At the PET-OMat-S (machine-learned potential) level, the (110) CaMgGe surface (space group F$\bar{4}$3m) (19.2-Å-thick slab) shows a surface energy σ of 0.67 J/m2.
According to DFT (PBE), the (010) PdAuSn$_8$ surface (space group C222) (17.4-Å-thick slab) has a surface energy σ of 0.34 J/m2.